Simulation summary

Calculations on Hf3TiPt4 (space group Pm) with r2SCAN yield an average Bader charge of Hf of 1.84 e, an average Bader charge of Ti of 1.58 e and an average Bader charge of Pt of -1.77 e. Calculations on Ba2Pd2In (space group Fdd2, no. 43) with r2SCAN yield an average Bader charge of Ba of 1.16 e, an average Bader charge of Pd of -1.01 e and an average Bader charge of In of -0.29 e. With r2SCAN+rVV10, we obtain for Na2InPaTe4 (space group P2/m, no. 10) an average Bader charge of Na of 0.85 e, an average Bader charge of In of 0.71 e, an average Bader charge of Pa of 1.87 e and an average Bader charge of Te of -1.07 e. Calculations on α-potassium ditelluride with r2SCAN+rVV10 yield an average Bader charge of K of 0.80 e and an average Bader charge of Te of -0.80 e. With r2SCAN+rVV10, we obtain for C14H13ClO4 (space group P-1, no. 2) an average Bader charge of C of 0.29 e, an average Bader charge of H of 0.07 e, an average Bader charge of O of -1.18 e and an average Bader charge of Cl of -0.25 e. Calculations on PdAu5Zn6 (space group Cmmm) with r2SCAN yield an average Bader charge of Pd of -0.45 e, an average Bader charge of Au of -0.63 e and an average Bader charge of Zn of 0.60 e. With r2SCAN+U, we obtain for Sr2VMoO6 (space group P2/m, no. 10) an average Bader charge of Sr of 1.64 e, an average Bader charge of V of 2.03 e, an average Bader charge of Mo of 2.55 e and an average Bader charge of O of -1.31 e. Calculations on CsRb2YBr6 (space group P21/c) with r2SCAN+rVV10 yield an average Bader charge of Cs of 0.85 e, an average Bader charge of Rb of 0.86 e, an average Bader charge of Y of 2.10 e and an average Bader charge of Br of -0.78 e.